PET-OMAD-S (machine-learned potential) run on CuGaSeTe [No. 9], (0 1 0) surface, t_film = 8.2 Å finished: surface energy σ = 0.4 J m⁻²
revPBE run on ε-Ti2N, (0 0 1) surface, t_film = 6.0 Å finished: surface energy σ = 2.6 J m⁻²
GGA-PBE run on LaPtSb [No. 216], neutral Sb vacancy (V_Sb), 24-atom cell, μi = μi(pure element) (remark: doubtful: it includes the strain energy of another functional's geometry) finished: formation energy E_f = 2.7 eV
PBE+D3(BJ) run on MoSeTe [No. 160], nanosheet, 1-layer slab finished: cleaving energy = 0.6 J m⁻²